Simulation summary

| Compound | Method | Remark | Density [g/cm^3] | Young's modulus E [GPa] | avg. CN of cations | Mean bond length [Å] | Formation energy per atom (E_form) [eV per atom] |
|---|---|---|---|---|---|---|---|
| amorphous Zr91Hf9 oxynitride with 29% N | r2SCAN+rVV10 | a learned potential made the glass | 5.920 | 140 | 6.15 | 2.147 | -3.04 |
| a-Al₂O₃–MgO (40.8 mol% Al₂O₃, 59.2 mol% MgO) | r2SCAN+rVV10 | a learned potential made the glass | 3.076 | 140 | 4.64 | 1.903 | -3.11 |